DFT results

compound & space group & theory & volume [Å³ per atom] \\
\hline
PdHgS2 & I41/a & r2SCAN+rVV10 & 19.9 \\